First-principles data

We ran AM05 on a sheet of Hg2CrO4 (on the lattice of Hg2MoO4) (remark: doubtful) and found that its calculated Eg (direct) is 1.438 eV.